First-principles data

the gas-phase dissociative electron attachment e⁻ + RhH(PF3)2 → RhH(PF3) + PF3⁻
functional: ωB97M-V//ωB97X-D3(BJ)
remark: not checked against measurements
minimum energy thermochemically required for the reaction at 0 K: 1.81 eV

gas-phase dissociative ionization e⁻ + SiEt2Cl2 → SiEt2Cl + Cl⁺ + 2 e⁻
functional: ωB97M-V//ωB97X-D3(BJ)
remark: not checked against measurements
minimum energy thermochemically required for the reaction at 0 K: 18.04 eV

the gas-phase ion-pair formation e⁻ + Li(OAc) → Li⁺ + OAc⁻ + e⁻
functional: ωB97M-V//ωB97X-D3(BJ)
remark: not checked against measurements
minimum energy thermochemically required for the reaction at 0 K: 7.39 eV

the gas-phase dissociative electron attachment e⁻ + C3F6 → CF2CFCF2⁻ + F, parent molecule: hexafluoropropene
functional: CCSD(T)//ωB97X-D3(BJ)
remark: not checked against measurements
minimum energy thermochemically required for the reaction at 0 K: 3.61 eV

electron-induced cleavage of a free SiCl2(PH3) molecule into neutral SiCl2, the PH3⁺ fragment ion and 2 outgoing electrons
functional: ωB97M-V//ωB97X-D3(BJ)
remark: not checked against measurements
minimum energy thermochemically required for the reaction at 0 K: 10.10 eV

the gas-phase dissociative ionization e⁻ + SnS → Sn + S⁺ + 2 e⁻
functional: CCSD(T)//ωB97X-D3(BJ)
remark: not checked against measurements; an atom's spin-orbit lowering may be too small
minimum energy thermochemically required for the reaction at 0 K: 15.06 eV

I atom elimination from SiClI3 upon gas-phase electron capture to leave the SiClI2⁻ anion
functional: PBE0-D3(BJ)//ωB97X-D3(BJ)
remark: not checked against measurements
minimum energy thermochemically required for the reaction at 0 K: -0.18 eV

W(CO)4(N2)⁻ + CO channel of dissociative attachment to W(CO)5(N2) in the gas phase
functional: ωB97M-V//ωB97X-D3(BJ)
remark: not checked against measurements
minimum energy thermochemically required for the reaction at 0 K: -0.04 eV

dissociative electron ionisation of an isolated NbI3 molecule into NbI2⁺, atomic iodine and 2 outgoing electrons
functional: PBE0-D3(BJ)//ωB97X-D3(BJ)
remark: not checked against measurements; includes a large, rough spin-orbit shift
minimum energy thermochemically required for the reaction at 0 K: 10.60 eV

dissociative electron ionisation of an isolated GaFBr molecule into GaBr⁺, atomic fluorine and 2 outgoing electrons
functional: ωB97M-V//ωB97X-D3(BJ)
remark: not checked against measurements
minimum energy thermochemically required for the reaction at 0 K: 12.68 eV

dissociative electron attachment to gas-phase PtF5 yielding F⁻ and PtF4
functional: B2GP-PLYP-D3(BJ)//ωB97X-D3(BJ)
remark: not checked against measurements
minimum energy thermochemically required for the reaction at 0 K: -2.04 eV

dissociative electron ionisation of an isolated CoO(OH) molecule into Co(OH)⁺, atomic oxygen and 2 outgoing electrons
functional: r2SCAN-D4//ωB97X-D3(BJ)
remark: not checked against measurements
minimum energy thermochemically required for the reaction at 0 K: 13.01 eV

the gas-phase dissociative electron attachment e⁻ + IrO2H → IrO2 + H⁻
functional: PBE0-D3(BJ)//ωB97X-D3(BJ)
remark: not checked against measurements
minimum energy thermochemically required for the reaction at 0 K: 2.84 eV

formation of the CHI2⁺/F⁻ ion pair in electron collisions with free CHFI2 molecules
functional: ωB97M-V//ωB97X-D3(BJ)
remark: not checked against measurements
minimum energy thermochemically required for the reaction at 0 K: 8.96 eV

Ru(CO)4⁻ + H2O channel of dissociative attachment to Ru(CO)4(OH2) in the gas phase
functional: r2SCAN-D4//ωB97X-D3(BJ)
remark: not checked against measurements
minimum energy thermochemically required for the reaction at 0 K: -1.75 eV

formation of the SnCl2I⁺/I⁻ ion pair in electron collisions with free SnCl2I2 molecules
functional: r2SCAN-D4//ωB97X-D3(BJ)
remark: not checked against measurements
minimum energy thermochemically required for the reaction at 0 K: 7.64 eV

the gas-phase dissociative ionization e⁻ + NBr → N + Br⁺ + 2 e⁻
functional: ωB97M-V//ωB97X-D3(BJ)
remark: not checked against measurements
minimum energy thermochemically required for the reaction at 0 K: 13.82 eV

the gas-phase dissociative electron attachment e⁻ + GeMe3(StBu) → GeMe3⁻ + StBu
functional: r2SCAN-D4//ωB97X-D3(BJ)
remark: not checked against measurements
minimum energy thermochemically required for the reaction at 0 K: 2.11 eV

gas-phase dissociative electron attachment e⁻ + MoMeF → MoMe + F⁻
functional: r2SCAN-D4//ωB97X-D3(BJ)
remark: not checked against measurements
minimum energy thermochemically required for the reaction at 0 K: 1.90 eV

the gas-phase dissociative ionization e⁻ + TiMeF → TiMe⁺ + F + 2 e⁻
functional: r2SCAN-D4//ωB97X-D3(BJ)
remark: not checked against measurements
minimum energy thermochemically required for the reaction at 0 K: 12.99 eV

the gas-phase dissociative electron attachment e⁻ + BF3(NCMe) → BF3⁻ + MeCN, NCMe: acetonitrile
functional: r2SCAN-D4//ωB97X-D3(BJ)
remark: not checked against measurements
minimum energy thermochemically required for the reaction at 0 K: 0.74 eV

dissociative electron attachment to gas-phase RuH2Cl2 yielding H⁻ and RuHCl2
functional: ωB97M-V//ωB97X-D3(BJ)
remark: not checked against measurements
minimum energy thermochemically required for the reaction at 0 K: 1.61 eV

the gas-phase ion-pair formation e⁻ + RuMe3 → RuMe2⁺ + CH3⁻ + e⁻
functional: ωB97M-V//ωB97X-D3(BJ)
remark: not checked against measurements
minimum energy thermochemically required for the reaction at 0 K: 9.74 eV

dissociative electron attachment to gas-phase MoOF2 yielding O⁻ and MoF2
functional: B2GP-PLYP-D3(BJ)//ωB97X-D3(BJ)
remark: not checked against measurements
minimum energy thermochemically required for the reaction at 0 K: 5.56 eV

the gas-phase dissociative electron attachment e⁻ + HfCl3(acac) → HfCl2(acac)⁻ + Cl, acac: acetylacetonato
functional: B2GP-PLYP-D3(BJ)//ωB97X-D3(BJ)
remark: not checked against measurements; a ground state's spin is unsure
minimum energy thermochemically required for the reaction at 0 K: 3.43 eV

gas-phase dissociative electron attachment e⁻ + Zn(SiMe3)2 → Zn(SiMe3) + SiMe3⁻
functional: B2GP-PLYP-D3(BJ)//ωB97X-D3(BJ)
remark: not checked against measurements
minimum energy thermochemically required for the reaction at 0 K: 1.89 eV

gas-phase dissociative ionization e⁻ + AlEt → Al + C2H5⁺ + 2 e⁻
functional: PBE0-D3(BJ)//ωB97X-D3(BJ)
remark: not checked against measurements
minimum energy thermochemically required for the reaction at 0 K: 10.80 eV

gas-phase dissociative ionization e⁻ + MoCl4(OEt) → MoCl3(OEt) + Cl⁺ + 2 e⁻
functional: PBE0-D3(BJ)//ωB97X-D3(BJ)
remark: not checked against measurements
minimum energy thermochemically required for the reaction at 0 K: 15.37 eV

dissociative electron attachment to gas-phase MnS2 yielding S⁻ and MnS
functional: CCSD(T)//ωB97X-D3(BJ)
remark: not checked against measurements
minimum energy thermochemically required for the reaction at 0 K: 0.79 eV

electron-induced ion-pair dissociation of gaseous Mo(CO)5(N2) into CO⁺ and Mo(CO)4(N2)⁻
functional: PBE0-D3(BJ)//ωB97X-D3(BJ)
remark: not checked against measurements
minimum energy thermochemically required for the reaction at 0 K: 13.82 eV

the gas-phase dissociative ionization e⁻ + Hguan → (CH3)2NC(NH)NCH(CH3)2⁺ (rearranged) + iPr + 2 e⁻, parent molecule: N,N'-diisopropyl-N'',N''-dimethylguanidine
functional: ωB97M-V//ωB97X-D3(BJ)
minimum energy thermochemically required for the reaction at 0 K: 8.76 eV

the gas-phase dissociative ionization e⁻ + WO(OMe) → WO + OCH3⁺ (rearranged) + 2 e⁻
functional: ωB97M-V//ωB97X-D3(BJ)
remark: not checked against measurements; a ground state's spin is unsure
minimum energy thermochemically required for the reaction at 0 K: 11.45 eV